Computed values

At the rVV10 level, Ge1 S3 Se3 Sn2 (R3, no. 146) shows a volume of 24.2 Å3/atom.

According to HSEsol+SOC, As1 Au1 K1 Na1 (Ama2, no. 40) has a volume of 25.7 Å3/atom.

According to GGA-PBEsol, Ag1 Ga2 Na1 Te4 (I-4, no. 82) has a volume of 31.7 Å3/atom.

At the r²SCAN level, Cu2 Hg1 S4 Ti1 (I-42m, no. 121) shows a volume of 20.2 Å3/atom.